Simulation summary

crystal  functional  remark  n-SBH [eV]  p-SBH [eV]
Tl(0001)/single-layer SnSe$_2$ junction  r²SCAN+rVV10 with HSE06 band edges  this method failed a lab check: a barrier's change between two contacts, against spectra  0.048  1.387
ScRh contact on AlN(10-10)  r²SCAN with HSE06 band edges  this method failed its lab check  2.00  3.61